Calculated properties

AgBi₃ (Pm) by r2SCAN+rVV10 → energy of formation 0.0 eV per atom
ZrNbMoMn₃ (P6₃mc) by r2SCAN meta-GGA → volume 16 Å³ per atom
VAsO5 (P1) by DD-r2SCANH with spin-orbit coupling → excess of the least direct gap over the band gap by DD-r2SCANH 0.14 eV
Fe₇Ti₄O₁₈ (P3) by r2SCAN+U → bulk modulus 169 GPa